Computed values

Formula  Space group  Functional  Average DOS within approximately ±0.2 eV of the Fermi level [states/eV per atom]
MnRu3  Pmmn  r²SCAN  0.894